First-principles data

transition-state theory on HSE06-D3(BJ)//r2SCAN+rVV10 predicts that the reaction C3H9Si* + H2O → C3H10OSi + H* at a full inhibitor layer of (dimethylamino)trimethylsilane (bound by SiMe3(NMe2) + H* → SiC3H9* + C2H7N; 2.8 per nm²) on amorphous SiO2 surface bearing 4.1 OH groups per nm² (1.45 nm² cell, gas at 10 Pa) (remark: r2SCAN+rVV10 missed its lab check on layers' densities and losses; one patch of a glass that a learned potential made; the loss may only thin the layer; the slab has a lower form) has a log10 of the net rate per site in s⁻¹ at 150 °C, ignoring competing reactions of -15.0, a log10 of the net rate per site in s⁻¹ at 250 °C, ignoring competing reactions of -12.0, a log10 of the net rate per site in s⁻¹ at 350 °C, ignoring competing reactions of -10.0 and a log10 of the net rate per site in s⁻¹ at 450 °C, ignoring competing reactions of -8.5.

transition-state theory on rev-vdW-DF2//r2SCAN+rVV10 predicts that the reaction [C4H7O2]* + Ru(EtCp)2 → EtCp* + [C4H7O2]Ru(EtCp) (Ru(EtCp)2 = bis(ethylcyclopentadienyl)ruthenium) at a full inhibitor layer of butanoic acid (bound by nPrCOOH + NH2* → C4H7O2* + NH3; 4.3 per nm²), less one molecule per cell, on a-Si3N4 with 4.3 NH2/nm² and 4.3 NH/nm² (1.16 nm² cell, gas at 10 Pa) (remark: not checked against measurements; from a constrained structure, not a true saddle; its edge-sharing tetrahedra may be unusually reactive; one patch of a glass that a learned potential made; the final products' energy is unknown; the slab has a lower form; with estimated vibrations) has a log10 of the net rate per site in s⁻¹ at 150 °C, ignoring competing reactions of -56.3, a log10 of the net rate per site in s⁻¹ at 250 °C, ignoring competing reactions of -45.8 and a log10 of the net rate per site in s⁻¹ at 350 °C, ignoring competing reactions of -38.7.

transition-state theory on optB88-vdW//r2SCAN+rVV10 gives the reaction SiMe3Cl → SiMe3* + Cl* (SiMe3Cl = chlorotrimethylsilane) on clean copper (111) surface (0.88 nm² cell, gas at 10 Pa) (remark: r2SCAN+rVV10 missed its lab check on sticking probabilities; the product can fall back, so it assumes a further step that takes 1 s) a log10 of the net rate per site in s⁻¹ at 150 °C, ignoring competing reactions of -6.4, a log10 of the net rate per site in s⁻¹ at 250 °C, ignoring competing reactions of -6.7, a log10 of the net rate per site in s⁻¹ at 350 °C, ignoring competing reactions of -7.6 and a log10 of the net rate per site in s⁻¹ at 450 °C, ignoring competing reactions of -8.1.

transition-state theory on rev-vdW-DF2//r2SCAN+rVV10 predicts that the reaction C5H14NSi* + H2 → SiMe3(NMe2) + H* at a full inhibitor layer of (dimethylamino)trimethylsilane (bound by SiMe3(NMe2) → SiC5H14N* + ½ H2; 1.9 per nm²) on clean ruthenium (0001) surface (1.57 nm² cell, gas at 10 Pa) (remark: r2SCAN+rVV10 missed its lab check on layers' densities and losses; a barrierless path may exist; includes a rearrangement of the surface; the adsorbed molecule has a nearly broken bond; the loss may only thin the layer) has a log10 of the net rate per site in s⁻¹ at 150 °C, ignoring competing reactions of 1.6, a log10 of the net rate per site in s⁻¹ at 250 °C, ignoring competing reactions of 2.9, a log10 of the net rate per site in s⁻¹ at 350 °C, ignoring competing reactions of 2.9 and a log10 of the net rate per site in s⁻¹ at 450 °C, ignoring competing reactions of 3.0.

transition-state theory on optB88-vdW//r2SCAN+rVV10 predicts that the reaction [C4H9S]* + Ru(EtCp)(dmpd) → dmpd* + [C4H9S]Ru(EtCp) (Ru(EtCp)(dmpd) = (2,4-dimethylpentadienyl)(ethylcyclopentadienyl)ruthenium) at a full inhibitor layer of butanethiol (bound by BuSH → C4H9S* + ½ H2; 5.6 per nm²) on clean TiN(100) (1.78 nm² cell, gas at 10 Pa) (remark: not checked against measurements; from a constrained structure, not a true saddle; the final products' energy is unknown; the reference layer relaxed to a lower form; with estimated vibrations) has a log10 of the net rate per site in s⁻¹ at 150 °C, ignoring competing reactions of -95.3, a log10 of the net rate per site in s⁻¹ at 250 °C, ignoring competing reactions of -77.3 and a log10 of the net rate per site in s⁻¹ at 350 °C, ignoring competing reactions of -65.1.

transition-state theory on ωB97M-V//r2SCAN+rVV10 gives the reaction O-H* + MoO2Cl2 → O-MoO2Cl* + HCl at a full inhibitor layer of isopropanol (bound by iPrOH + OH* → C3H7O* + H2O; 3.6 per nm²) on amorphous Al2O3 surface bearing 7.2 OH groups per nm² (1.11 nm² cell, gas at 10 Pa) (remark: not checked against measurements; one patch of a glass that a learned potential made; the slab has a lower form; with estimated vibrations) a log10 of the net rate per site in s⁻¹ at 250 °C, ignoring competing reactions of -1.5, a log10 of the net rate per site in s⁻¹ at 400 °C, ignoring competing reactions of -1.5 and a log10 of the net rate per site in s⁻¹ at 550 °C, ignoring competing reactions of -1.4.

transition-state theory on rev-vdW-DF2//r2SCAN+rVV10 gives the reaction Mo(MeCp)(CO)2(NO) → O* + C8H7MoNO2* (Mo(MeCp)(CO)2(NO) = dicarbonyl(methylcyclopentadienyl)(nitrosyl)molybdenum) at a full inhibitor layer of (dimethylamino)trimethylsilane (bound by SiMe3(NMe2) → SiC5H14N* + ½ H2; 2.0 per nm²) on clean tungsten (110) surface (1.48 nm² cell, gas at 10 Pa) (remark: not checked against measurements; from a constrained structure, not a true saddle; the inhibitors move aside, over an unknown barrier; the top may be a constrained point on the way into the layer; with estimated vibrations) a log10 of the net rate per site in s⁻¹ at 150 °C, ignoring competing reactions of -6.5, a log10 of the net rate per site in s⁻¹ at 250 °C, ignoring competing reactions of -6.2 and a log10 of the net rate per site in s⁻¹ at 350 °C, ignoring competing reactions of -5.9.

transition-state theory on rev-vdW-DF2//r2SCAN+rVV10 gives the reaction [C4H9O3P]H* + MoO2Cl2 → [C4H9O3P]MoOCl2(OH)* at a full inhibitor layer of butylphosphonic acid (bound by BuPO3H2 + OH* → PC4H10O3* + H2O; 3.3 per nm²), less one molecule per cell, on amorphous HfO2 surface bearing 6.7 OH groups per nm² (1.19 nm² cell, gas at 10 Pa) (remark: not checked against measurements; one patch of a glass that a learned potential made; the product can fall back, so it assumes a further step that takes 1 s; with estimated vibrations) a log10 of the net rate per site in s⁻¹ at 250 °C, ignoring competing reactions of -7.8, a log10 of the net rate per site in s⁻¹ at 400 °C, ignoring competing reactions of -9.1 and a log10 of the net rate per site in s⁻¹ at 550 °C, ignoring competing reactions of -10.0.

transition-state theory on optB88-vdW//r2SCAN+rVV10 predicts that the reaction [C8H17S]* + MoCl5 → Cl* + [C8H17S]MoCl4* at a full inhibitor layer of 1-octanethiol (bound by OctSH → C8H17S* + ½ H2; 5.9 per nm²), less one molecule per cell, on clean molybdenum (110) surface (1.54 nm² cell, gas at 10 Pa) (remark: not checked against measurements; each molecule is taken to wait as the bound ion; from a constrained structure, not a true saddle; the adsorbed precursor is ionized, so this holds only at about one per cell; the rate leaves out the wait in a deeper state, so may be far too fast; the reference layer relaxed to a lower form; the top may be a constrained point on the way into the layer; with estimated vibrations) has a log10 of the net rate per site in s⁻¹ at 250 °C, ignoring competing reactions of 0.4, a log10 of the net rate per site in s⁻¹ at 400 °C, ignoring competing reactions of 0.3 and a log10 of the net rate per site in s⁻¹ at 550 °C, ignoring competing reactions of 0.1.

transition-state theory on HSE06-D3(BJ)//r2SCAN+rVV10 predicts that the reaction O-H* + Ru(cymene)(chd) → O-Ru(chd)(cymene·H)* (Ru(cymene)(chd) = (1,3-cyclohexadiene)(p-cymene)ruthenium) on amorphous WO3 with 4.1 OH per nm² (a model of tungsten's native oxide) (1.46 nm² cell, gas at 10 Pa) (remark: r2SCAN+rVV10 missed its lab check on sticking probabilities; a lower path may exist; an electron probably moves on adsorption; its electronic state is in doubt; one patch of a glass that a learned potential made; the adsorbed molecule is an ion; the product can fall back, so it assumes a further step that takes 1 s) has a log10 of the net rate per site in s⁻¹ at 150 °C, ignoring competing reactions of -10.3, a log10 of the net rate per site in s⁻¹ at 250 °C, ignoring competing reactions of -8.5, a log10 of the net rate per site in s⁻¹ at 350 °C, ignoring competing reactions of -7.3 and a log10 of the net rate per site in s⁻¹ at 450 °C, ignoring competing reactions of -7.4.

transition-state theory on HSE06-D3(BJ)//r2SCAN+rVV10 gives the reaction OH* + H2 → H* + H2O on amorphous MoO3 with 4.1 × 10¹⁴ OH/cm² (model of Mo native oxide) (1.46 nm² cell, gas at 10 Pa) (remark: r2SCAN+rVV10 missed its lab check on barriers; a higher saddle may lie on the way; a lower path may exist; one patch of a glass that a learned potential made; other bonds change too) a log10 of the net rate per site in s⁻¹ at 150 °C, ignoring competing reactions of -17.9, a log10 of the net rate per site in s⁻¹ at 250 °C, ignoring competing reactions of -13.2, a log10 of the net rate per site in s⁻¹ at 350 °C, ignoring competing reactions of -10.1 and a log10 of the net rate per site in s⁻¹ at 450 °C, ignoring competing reactions of -7.9.

transition-state theory on rev-vdW-DF2//r2SCAN+rVV10 predicts that the reaction Ru(tmm)(CO)3 → Ru(tmm)(CO)2* + CO (Ru(tmm)(CO)3 = tricarbonyl(trimethylenemethane)ruthenium) at a full inhibitor layer of (dimethylamino)trimethylsilane (bound by SiMe3(NMe2) + H* → SiC3H9* + C2H7N; 3.4 per nm²), less one molecule per cell, on amorphous InGaZnO4 surface bearing 6.9 OH groups per nm² (1.16 nm² cell, gas at 10 Pa) (remark: not checked against measurements; from a constrained structure, not a true saddle; one patch of a glass that a learned potential made; the slab has a lower form; with estimated vibrations) has a log10 of the net rate per site in s⁻¹ at 150 °C, ignoring competing reactions of -25.7, a log10 of the net rate per site in s⁻¹ at 250 °C, ignoring competing reactions of -20.9 and a log10 of the net rate per site in s⁻¹ at 350 °C, ignoring competing reactions of -17.6.

transition-state theory on HSE06-D3(BJ)//r2SCAN+rVV10 gives the reaction O-H* + SiHCl3 → O-SiHCl2* + HCl on amorphous Si2N2O (1.7 NH2/nm², 3.4 OH/nm², 3.4 NH/nm²) (1.18 nm² cell, gas at 10 Pa) (remark: r2SCAN+rVV10 missed its lab check on sticking probabilities; includes a surface proton's move; its edge-sharing tetrahedra may be unusually reactive; one patch of a glass that a learned potential made; the adsorbed by-product has given its proton to another atom; the slab has a lower form) a log10 of the net rate per site in s⁻¹ at 150 °C, ignoring competing reactions of 2.6, a log10 of the net rate per site in s⁻¹ at 250 °C, ignoring competing reactions of 1.8, a log10 of the net rate per site in s⁻¹ at 350 °C, ignoring competing reactions of 1.2 and a log10 of the net rate per site in s⁻¹ at 450 °C, ignoring competing reactions of 0.9.